clean Ru(0001), reaction RuCpEt(CO)2 → C9H9O2Ru* + H* (by C-H scission; RuCpEt(CO)2 = dicarbonyl(cyclopentadienyl)(ethyl)ruthenium) at a full inhibitor layer of butanethiol (bound by BuSH → C4H9S* + ½ H2; 5.7 per nm²), less one molecule per cell,, 1.57 nm² supercell, gas pressure 10 Pa; transition-state theory on optB88-vdW//r²SCAN+rVV10 (remark: not checked against measurements; an unconfirmed saddle; assumes that the H is carried off; with estimated vibrations); log10 of the net rate per site in s⁻¹, ignoring competing reactions (150 °C): -11.3; log10 of the net rate per site in s⁻¹, ignoring competing reactions (250 °C): -9.8; log10 of the net rate per site in s⁻¹, ignoring competing reactions (350 °C): -8.6
Mg-doped anatase TiO₂ with 1 Mg on the Ti sublattice and 2 H at interstitial sites per 8 f.u., most stable of the configurations tested, unstressed P1 structure, axes as in ideal anatase with a ≤ b, single-domain constant-strain values at 0 K; LDA (remark: the same calculation in r2SCAN+rVV10 missed its lab check); permittivity between fields of ±1 MV/cm (along b): 45.8; polarization induced by 1 MV/cm (along b, in the stiffer sense): 3.92 μC/cm²; energy density stored at 1 MV/cm (along b, in the stiffer sense): 1.93 J/cm³; polarization induced by 1 MV/cm (along b, in the softer sense): 4.02 μC/cm²; energy density stored at 1 MV/cm (along b, in the softer sense): 2.00 J/cm³
amorphous HfO2 between TiN(001) electrodes with 5.2 more O per nm², N atom (bonded to 5 Ti at 2.05 to 2.17 Å; 3.5 Å from the defect's centre; in the electrode's outer plane) at Al on Hf's site (3.1 Å into the amorphous HfO2 from the electrode's outer plane) in a stack; LAK ΔSCF on r²SCAN geometries (remark: atoms' shifts narrowly missed their lab check; one small model of the interface; the stack has a lower, rebuilt form; includes a wider rearrangement of the stack); core-level N 1s binding energy (from the Fermi level, calibrated to one measured line): 396.30 eV; core-level N 1s binding-energy shift (relative to the mean line inside the electrode without the defect): -0.93 eV
substitutional nitrogen impurity (N_O) in amorphous In-Ga-Zn-O of composition In:Ga:Zn = 2:1:2, on a fourfold-coordinated O site with Zn (2.03, 2.08 Å) and In (2.11, 2.25 Å) neighbors in the defect-free host; r2SCAN (remark: a learned potential made the glass; not checked against measurements, and a related check on crystals missed; the RPA puts such levels lower in energy; one site in one model; in a larger cell the conduction band may take its electrons); transition level below conduction band (+1/-1): 0.46 eV
cubic Rh [Fm3̄m], interstitial O; r²SCAN + defect scattering theory; residual resistivity in the dilute limit: 3.41 μΩ cm per at.%
bare MgO(100), etch step HF(g) → F (on 1 Mg) + H (on 1 O) (HF splitting its H-F bond, starting over Mg and O), 1.41 nm² cell; HSE06-D3(BJ)//r²SCAN+rVV10 (remark: not checked against measurements); reaction energy (from the separated reactants to the product): -1.11 eV
InP, interstitial H, spin-polarized, total moment 1 μB at charge state 0 and 0 μB at charge state -1, not the lowest-energy structure but a metastable one at charge state 0; HISS + one-dimensional multiphonon theory with HSE06 coupling (remark: one charge is never the lowest (negative U); from an extrapolated curve; other routes probably dominate; such values missed their lab check badly, and real capture can be far faster); direct multiphonon capture cross-section at 300 K (hole capture at charge -1): 4.1e-15 cm²
HfO₂ in non-crystalline form, one Ne atom, at the bottleneck of one simulation cell, centered 1.31 Å from the nearest atom of the unperturbed glass, shortest guest–host contact Ne···O 2.22 Å; rev-vdW-DF2 on r²SCAN+rVV10 geometries (remark: not checked against measurements; a learned potential made the glass; bonds of the glass change; the gas only turns or shifts at the saddle; a lower path may be missing); barrier to permeation (highest point of the easiest path through the glass, relative to the free gas): 3.21 eV; barrier to diffusion (highest point of the easiest path through the glass, relative to the lowest site): 2.00 eV
4-layer MoSe₂ nanosheet with AbA–BcB–CbC–AcA interlayer registry, site order: bottom to top, uppercase = anion; r²SCAN+rVV10 (remark: not checked against measurements); interlayer binding energy (per interface): 21.84 meV/Å²; electrostatic potential step (vacuum above minus below): 0.0 mV; out-of-plane 2D polarization (positive upward): 0.000 pC/m
Mo [Im-3m], free-standing 1.78 nm thick (110) film, 8 atomic layers, with 7.1 F atoms/nm² adsorbed in an ordered layer on the top face, 300 K, current along [1-1-1]; RPBE on rescaled r²SCAN geometries (remark: not checked against measurements); ballistic conductance per width (Fermi level shifted by -0.2 eV): 23.9 G₀/nm; ballistic conductance per width (Fermi level shifted by -0.1 eV): 23.9 G₀/nm; ballistic conductance per width (Fermi level shifted by +0.1 eV): 24.4 G₀/nm; ballistic conductance per width (Fermi level shifted by +0.2 eV): 26.1 G₀/nm
orthorhombic PdSi [Pnma], Pd-rich by 0.2 at.%; RPBE + transition-state theory with r²SCAN vibrations (remark: the same calculation in r2SCAN missed its lab check on diffusion in compounds; a lower path may exist); Arrhenius activation energy at 300 °C of the net-transport (not tracer) diffusivity of Si (along a): 1.01 eV; log10 of the net-transport (not tracer) diffusivity of Si in cm²/s at 100 °C (along a): -17.1; log10 of the net-transport (not tracer) diffusivity of Si in cm²/s at 300 °C (along a): -12.3; log10 of the net-transport (not tracer) diffusivity of Si in cm²/s at 400 °C (along a): -11.0
perovskite BaTiO3 with 5 Zr for Ti in 8 formula units, one quasi-random cell, stress-free, space group Amm2, pseudocubic axes a ≤ b ≤ c, single domain at 0 K and fixed strain; r²SCAN+rVV10 with PBEsol's Born charges and ε∞ (remark: this method missed its lab check; functionals give different space groups; the cell is polar, so this may be a frozen ferroelectric's response); mean static permittivity: 72.4; static permittivity along a: 87.0; static permittivity along b: 65.1; static permittivity along c: 65.1
alpha-quartz SiO₂ [P3₂21], C–F complex (C_Si–F_O), charge 0, spin 1/2, about C1 symmetry, nucleus: O with 1 C at 1.37 Å and 1 Si at 1.64 Å, 1.37 Å from the atom with the most spin; DD-PBE0 on HSE06 geometries; isotropic ¹⁷O hyperfine coupling a: -9.19 MHz; axial ¹⁷O hyperfine coupling b (A∥ = a + 2b): -17.3 MHz; quadrupole coupling eQVzz/h of ¹⁷O: -9.40 MHz; net spin on the atom (in its Voronoi cell): 0.087 electrons
TiO₂ (anatase, 8 f.u. cell, 6 Zr in place of Ti), disorder modeled by one quasirandom cell (P1̄), optimized at zero stress, ideal anatase cell axes with b ≥ a, monodomain, 0 K, strain held constant; r²SCAN+rVV10 with its own Born charges and ε∞ (remark: this method missed its lab check); static permittivity along a: 23.1; static permittivity along b: 25.3; static permittivity along c: 15.9
antipolar orthorhombic (Pbca) ZrO₂ doped with 12.5 cat.% Lu, charge-compensated by oxygen vacancies on 3.12% of the O sites, zero pressure, one Zr₂₈Lu₄O₆₂ SQS; r²SCAN+rVV10; mean Bader charge of Lu: 2.22 e; mean Bader charge of Zr: 2.68 e; mean Bader charge of O: -1.35 e
the reactant complex of the gas-phase ligand exchange CuI + SiH2Cl2 → CuCl + SiH2ClI, singlet; ωB97X-D3(BJ); Si-I distance (bond that the reaction forms): 4.47 Å; Si-I Mayer bond order (bond that the reaction forms): 0.02
cubic NbC [Fm3̄m], dissolved Ru, chemical potentials bounded by the elemental phases or spontaneous vacancy formation, competing compounds not considered; r2SCAN (remark: not checked against measurements; this route is in doubt); equilibrium activation energy of diffusion as an interstitial, from its most stable site (Nb-rich): 6.85 eV; equilibrium activation energy of diffusion as an interstitial, from its most stable site (C-rich): 6.91 eV
isolated Co adatom on Cu(111) whose top layer contains Al at a fraction of 1/4; transition-state theory on RPBE with r²SCAN+rVV10's prefactor (remark: not checked against measurements; the added element's arrangement is assumed; only a scale, as the barrier is under 3 kT); rate per path of hopping in the easiest direction (25 °C): 1.4e+11 s⁻¹; rate per path of hopping in the easiest direction (100 °C): 2.5e+11 s⁻¹; rate per path of hopping in the easiest direction (250 °C): 4.8e+11 s⁻¹; rate per path of hopping in the easiest direction (400 °C): 6.9e+11 s⁻¹
ZrO₂:(Y,F) in the polar Pca2₁ phase, 3.12% cation-site Y and 1.56% anion-site F, zero pressure, one Zr₃₁YO₆₃F SQS; HSE06 (remark: not checked against measurements); mean optical permittivity: 4.63
Si(001)-(2×1) slab with the remaining surface sites passivated by hydrogen, band of the wag of GeH2 bonded to two Si (mixed with the twist of GeH2 bonded to two Si; one mode per cell) at the reacting site before the step Cl* + H* → HCl(g) (with both atoms from the first of two neighbouring top atoms that aren't dimerised (SiH-Cl and GeH-H); each site atom also has an outer H), supercell cross-section 2.4 nm²; rev-vdW-DF2 (remark: not checked against measurements); infrared intensity (per cell, field normal to the surface): 0.0 km/mol
3C-SiC (F-43m) with Bi on 3.7% of the C sites (1.8×10²¹ cm⁻³), periodic array of neutral dopants, at the undoped r2SCAN lattice, no spin-orbit coupling; r2SCAN (remark: not checked against measurements; the valence band edge is ill-defined); shift on doping of the lowest level into which the valence band edge splits: -0.317 eV; spectral weight of the lowest level into which the valence band edge splits: 66 %; shift on doping of the second-lowest level into which the valence band edge splits: 1.000 eV; spectral weight of the second-lowest level into which the valence band edge splits: 27 %
RuCp2 adsorbed on hydroxylated wurtzite ZnO(0001), with 5.6 bridging OH per nm², molecular adsorbate, areal density 0.92 nm⁻²; r²SCAN+rVV10 (remark: the slab has an unscreened polarization field); shortest nonbonded distance from adsorbate H to surface Zn: 2.71 Å
initially clean beta-Si₃N₄(101̄0) after adsorption of 6.8 × 10¹⁴ HF molecules/cm², 1.32 nm^2 surface supercell; r²SCAN+rVV10 (remark: a rebuilt layer, which a real surface needn't reach; from a provisional projection); mean H-N ICOHP (added H bonded to 1 N): -8.80 eV; mean H-N bond order ICOBI (added H bonded to 1 N): 0.86
the reaction PO* → O* + P* on Al/Co-terminated CoAl(110); rev-vdW-DF2 (remark: not checked against measurements); reaction energy (each species adsorbed separately): -0.53 eV
non-crystalline In–Ga–Zn oxide with [In]:[Ga]:[Zn] = 2:1:1, Zn atom (bonded to 4 O and 1 H; to 4 O without the defect; 1.85 Å from the defect) at an O vacancy holding two H (charge +2; as one H on metal and a hydroxyl; the missing O was bonded to 1 In, 1 Ga and 1 Zn; nearest metals Ga at 1.8 Å, Zn at 2.1 Å, In at 2.1 Å, Ga at 3.0 Å and Zn at 3.6 Å); LAK on r²SCAN geometries (remark: such values missed their lab check; a learned potential made the glass; includes a lasting rearrangement of the glass); quadrupole coupling C_Q of ⁶⁷Zn: 37.5 MHz
amorphous In-Ga-Zn oxide (In:Ga:Zn = 3:1:2), O atom (neighbours Zn at 1.99 Å (which has 4 O), In at 2.14 Å (5 O), In at 2.30 Å (5 O), In at 2.39 Å (4 O); 2.97 Å from the defect) at an O vacancy (charge 0; the missing O was bonded to 3 In and 1 Zn; nearest metals Zn at 1.5 Å, In at 2.0 Å, In at 2.4 Å, In at 2.7 Å and In at 3.4 Å); r²SCAN with a full core hole (remark: such values missed their lab check; a learned potential made the glass; includes a lasting rearrangement of the glass); shift of the onset of the O K-edge absorption (relative to the same atom without the defect): -0.21 eV; shift of the centroid of the O K-edge absorption (relative to the same atom without the defect): -0.28 eV
ligand redistribution MoOCl₄(g) + Al(C₂H₅)₃(g) → MoO(C₂H₅)Cl₃(g) + Al(C₂H₅)₂Cl(g); transition-state theory with Eckart tunneling on PW6B95-D3(BJ)//ωB97X-D3(BJ) (remark: not checked against measurements; overstated, as the saddle lies below the reactants); log10 of the rate constant in cm³ molecule⁻¹ s⁻¹ (100 °C, high-pressure limit): -10.7; log10 of the rate constant in cm³ molecule⁻¹ s⁻¹ (200 °C, high-pressure limit): -11.8; log10 of the rate constant in cm³ molecule⁻¹ s⁻¹ (300 °C, high-pressure limit): -12.5; log10 of the rate constant in cm³ molecule⁻¹ s⁻¹ (400 °C, high-pressure limit): -13.0
hydrogen loss from adsorbed CH₃CHCH (CH₃CHCH* → CH₃CCH* + H*) on the Mo/Si-terminated (110) slab of tetragonal MoSi₂; optB88-vdW//rev-vdW-DF2 (remark: not checked against measurements); reaction energy (each species adsorbed separately): -0.38 eV
non-crystalline In–Ga–Zn oxide with [In]:[Ga]:[Zn] = 1:3:6, In atom (neighbours O at 2.07, 2.13, 2.23, 2.25, 2.26 and 2.27 Å; nearest metal Ga at 3.06 Å; 4.51 Å from the defect) at an O vacancy (charge +1; the missing O was bonded to 1 Ga and 3 Zn; nearest metals Ga at 1.8 Å, Zn at 1.9 Å, Zn at 2.1 Å, Zn at 2.6 Å and Ga at 3.1 Å); LAK on r²SCAN geometries (remark: not checked against measurements; a learned potential made the glass; the isotropic part lacks core polarization; this form is never the stable one in HSE06); isotropic ¹¹⁵In hyperfine coupling: 91.0 MHz; principal ¹¹⁵In hyperfine value (smallest in size): 87.0 MHz; principal ¹¹⁵In hyperfine value (middle in size): 87.0 MHz; principal ¹¹⁵In hyperfine value (largest in size): 98.0 MHz
180° ferroelectric domain wall parallel to (010) in the polar orthorhombic (Pca2_1) phase of Hf₀.₈₇₅Ti₀.₁₂₅O₂, tetragonal distortion pattern preserved across the wall, polar layers aligned, single random configuration of 216 sites; LDA on r²SCAN+rVV10 geometries (remark: not checked against measurements); wall energy: 356 mJ/m²; mean barrier for the wall to move one step, held flat (with oxygen staying in its cation tetrahedron): 84 mJ/m²
amorphous In-Ga-Zn oxide (In:Ga:Zn = 4:2:3), In atom (with a share of the trapped electrons; neighbours O at 2.18, 2.21 and 2.21 Å; nearest metal Zn at 2.65 Å; 3.98 Å from the defect) at an O vacancy holding one H (charge -1; as H on metal; the missing O was bonded to 2 In and 2 Zn; nearest metals Zn at 1.8 Å, Zn at 1.9 Å, In at 2.1 Å, In at 2.5 Å and Zn at 3.6 Å); HSE06 ΔSCF on r²SCAN geometries (remark: not checked against measurements; a learned potential made the glass; it may ionize in a larger cell; metals trap two of the electrons, and in HSE06 such forms are almost never as stable as charge +1; without the cell's charged background, about 0.2 eV higher per unit of positive charge); core-level In 3d binding-energy shift (relative to its element's mean in the defect-free film): -0.38 eV
Ge, interstitial H, μ_tot(q = +1) = 0 μB, μ_tot(q = 0) = 1 μB; DD-r²SCAN (remark: one charge is never the lowest (negative U); depends on the cell's size; such values missed their lab check); emission width at 0 K (electron capture at charge +1): 0.03 eV; emission width at 0 K (hole capture at charge 0): 0.05 eV